Q: What does HSE06 give for monoclinic NaCa2MnCl8 in P2/m?
A: The max. abs. magnetic moment per Mn atom (within atomic spheres) is 3.77 Bohr magnetons.

Q: What does r2SCAN+rVV10 give for monoclinic C8H10K4O13 in C2?
A: The Bader volume averaged over K sites is 20.0 Å³, the Bader volume averaged over H sites is 3.4 Å³, the Bader volume averaged over C sites is 5.3 Å³ and the Bader volume averaged over O sites is 16.9 Å³.

Q: What does r2SCAN give for Sr2TiS8O28 in P21/c?
A: The Bader volume averaged over Sr sites is 17.0 Å³, the Bader volume averaged over Ti sites is 6.8 Å³, the Bader volume averaged over S sites is 3.8 Å³ and the Bader volume averaged over O sites is 16.2 Å³.

Task: estimate the r2SCAN result for tetragonal Zr3Cu4Ge6 in I4/mmm.
Answer: free-carrier plasma frequency 3.56 eV, root-mean-square Fermi velocity 5.90 ×10⁵ m/s, electrical resistivity times electron MFP 23.8 ×10⁻¹⁶ Ω m², minimum plasma frequency 2.37 eV, maximum Drude plasma frequency 4.03 eV and ρ × λ (best axis) 19.1 ×10⁻¹⁶ Ω m²